With optB88-vdW//r2SCAN+rVV10, we obtain for the reaction Si-H* + MoOCl4 → Si-MoOCl3* + HCl on H-terminated Si(110) (one H per top-layer Si atom) (1.25 nm² cell) (remark: r2SCAN+rVV10 missed its lab check on barriers; a lower path may exist; a spin crossing wasn't calculated; its electronic state is in doubt) a transition-state energy relative to the separated reactants of 0.72 eV.
With r2SCAN+rVV10, we obtain for the reaction Ru(tmm)(CO)3 → Ru(tmm)(CO)2* + CO* (Ru(tmm)(CO)3 = tricarbonyl(trimethylenemethane)ruthenium) at a full inhibitor layer of 1,3-dimethylimidazol-2-ylidene (bound by IMe → C5H7N2* + ½ H2; 3.4 per nm²), less one molecule per cell, on bare TiN(100) (1.78 nm² cell) (remark: not checked against measurements; a higher saddle may lie on the way; an unconfirmed saddle; its electronic state is in doubt) a transition-state energy relative to the separated reactants of 0.65 eV, an activation energy Ea referenced to the adsorbed state of 1.48 eV and an ETS(inhibited) − ETS(uninhibited), each at its best site of 1.42 eV.
Calculations on the reaction O-H* + MoO2Cl2 → O-MoOCl2(OH)* on hydroxylated hexagonal La2O3(0001) (10.0 OH/nm²) (1.20 nm² cell) with HSE06-D3(BJ)//r2SCAN+rVV10 (remark: r2SCAN+rVV10 missed its lab check on barriers; a higher saddle may lie on the way; other bonds change too; the saddle may be that of another motion; the slab has a lower form; the surface has many forms, and lower ones may exist) yield a transition-state energy relative to the separated reactants of -2.36 eV.
With rev-vdW-DF2//r2SCAN+rVV10, we obtain for the reaction Mn(EtCp)2 → Mn(EtCp)* + EtCp* (Mn(EtCp)2 = bis(ethylcyclopentadienyl)manganese) on bare Cu(111) (0.88 nm² cell) (remark: r2SCAN+rVV10 missed its lab check on barriers; crowded by its periodic images; the gas's spin state is unsure) a transition-state energy relative to the separated reactants of -1.22 eV.
Calculations on the reaction CoCp2 → C10H9Co* + H* (by C-H scission; CoCp2 = bis(cyclopentadienyl)cobalt) at a full inhibitor layer of bis(dimethylamino)dimethylsilane (bound by SiMe2(NMe2)2 → SiC6H17N2* + ½ H2; 1.9 per nm²), less one molecule per cell, on Ru(0001) (clean surface) (1.57 nm² cell) with rev-vdW-DF2//r2SCAN+rVV10 (remark: not checked against measurements) yield a transition-state energy relative to the separated reactants of -0.94 eV, an activation energy Ea referenced to the adsorbed state of 0.16 eV, an ETS(inhibited) − ETS(uninhibited), each at its best site of 0.50 eV and a final-state energy with products adsorbed, relative to reactants at infinite separation of -1.79 eV.
Calculations on the reaction MoCl5 → MoCl4* + Cl* at a full inhibitor layer of (dimethylamino)trimethylsilane (bound by SiMe3(NMe2) → SiC3H9* + C2H6N*; 1.2 per nm²), less one molecule per cell, on (2×1) oxygen-covered W(110) surface (½ ML in threefold sites) (1.70 nm² cell) with optB88-vdW//r2SCAN+rVV10 (remark: not checked against measurements; from a constrained structure, not a true saddle) yield a transition-state energy relative to the separated reactants of -2.52 eV and an activation energy Ea referenced to the adsorbed state of 0.54 eV.
With rev-vdW-DF2//r2SCAN+rVV10, we obtain for the reaction O-[C3H9Si]* + ZnEt2 → O-ZnEt* + [C3H9Si]Et (ZnEt2 = diethylzinc) at a full inhibitor layer of (dimethylamino)trimethylsilane (bound by SiMe3(NMe2) + H* → SiC3H9* + C2H7N; 2.5 per nm²), less one molecule per cell, on amorphous HfO2 film surface with an areal OH density of 6.7/nm² (1.19 nm² cell) (remark: not checked against measurements; one patch of a glass that a learned potential made) a transition-state energy relative to the separated reactants of 1.41 eV, an activation energy Ea referenced to the adsorbed state of 2.13 eV, a final-state energy with products adsorbed, relative to reactants at infinite separation of -0.15 eV and an E(separated products) − E(separated reactants) of 0.15 eV.
Calculations on the reaction MoO2Br* + H2 → MoHO2* + HBr on hydroxylated m-ZrO2(-111) surface (bridging OH density 4.5 nm⁻²) with the adsorbed O-MoO2Br* formed by O-H* + MoO2Br2 → O-MoO2Br* + HBr (1.33 nm² cell) with optB88-vdW//r2SCAN+rVV10 (remark: not checked against measurements; the reference surface relaxed to a lower form) yield a transition-state energy relative to the separated reactants of 1.56 eV, a final-state energy with products adsorbed, relative to reactants at infinite separation of 1.46 eV, an E(separated products) − E(separated reactants) of 1.68 eV and a desorption energy E_des of the gas-phase product of 0.22 eV.
With rev-vdW-DF2//r2SCAN+rVV10, we obtain for the reaction Ru(EtCp)2 → C14H17Ru* + H* (by C-H scission, and then H2O leaves to the gas; Ru(EtCp)2 = bis(ethylcyclopentadienyl)ruthenium) at a full inhibitor layer of butanethiol (bound by BuSH + OH* → C4H9S* + H2O; 4.1 per nm²), less one molecule per cell, on amorphous MoO3 with 4.1 OH per nm² (a model of molybdenum's native oxide) (1.46 nm² cell) (remark: not checked against measurements; one patch of a glass that a learned potential made) a transition-state energy relative to the separated reactants of 1.06 eV, an activation energy Ea referenced to the adsorbed state of 1.95 eV, an ETS(inhibited) − ETS(uninhibited), each at its best site of 0.80 eV, a final-state energy with products adsorbed, relative to reactants at infinite separation of 0.13 eV and an E(separated products) − E(separated reactants) of 1.61 eV.
With HSE06-D3(BJ)//r2SCAN+rVV10, we obtain for the reaction [C8H18O3P]* + Ru(tmm)(CO)3 → [C8H18O3P]Ru(tmm)(CO)2* + CO (Ru(tmm)(CO)3 = tricarbonyl(trimethylenemethane)ruthenium) at a full inhibitor layer of octylphosphonic acid (bound by OctPO3H2 + NH2* → PC8H18O3* + NH3; 4.3 per nm²), less one molecule per cell, on amorphous Si3N4 with 4.3×10¹⁴ cm⁻² NH2 and 4.3×10¹⁴ cm⁻² NH (1.16 nm² cell) (remark: not checked against measurements; a lower path may exist; a structure isn't fully relaxed; energies may be too low, as the slab itself rearranged; from a constrained structure, not a true saddle; its edge-sharing tetrahedra may be unusually reactive; one patch of a glass that a learned potential made; the reference layer relaxed to a lower form; the slab has a lower form) a transition-state energy relative to the separated reactants of 4.65 eV and an activation energy Ea referenced to the adsorbed state of 5.33 eV.
With HSE06-D3(BJ)//r2SCAN+rVV10, we obtain for the reaction O-H* + Ru(EtCp)2 → O-Ru(EtCp)* + EtCpH (Ru(EtCp)2 = bis(ethylcyclopentadienyl)ruthenium) at a full inhibitor layer of (dimethylamino)trimethylsilane (bound by SiMe3(NMe2) + H* → SiC3H9* + C2H7N; 2.8 per nm²) on wurtzite CoO(0001) with 5.7 bridging OH per nm² (a model of cobalt's native oxide) (1.40 nm² cell) (remark: not checked against measurements; from a constrained structure, not a true saddle) a transition-state energy relative to the separated reactants of 5.51 eV, an activation energy Ea referenced to the adsorbed state of 6.16 eV and an ETS(inhibited) − ETS(uninhibited), each at its best site of 4.34 eV.
Calculations on the reaction [C7H5O2]* + MoCl5 → Cl* + [C7H5O2]MoCl4* at a full inhibitor layer of benzoic acid (bound by PhCOOH + OH* → C7H5O2* + H2O; 4.5 per nm²) on amorphous Al2O3 film surface with an areal OH density of 7.2/nm² (1.11 nm² cell) with HSE06-D3(BJ)//r2SCAN+rVV10 (remark: not checked against measurements; from a constrained structure, not a true saddle; one patch of a glass that a learned potential made; the slab has a lower form) yield a transition-state energy relative to the separated reactants of 3.45 eV.